Computed values

Calculations on LiAl3Cu12 (Im-3m) with AM05 (remark: doubtful: it includes the strain energy of another functional's geometry) yield a LiCu3–AlCu3 mixing energy (Pm-3m endmembers as reference) of -9.317 meV/atom.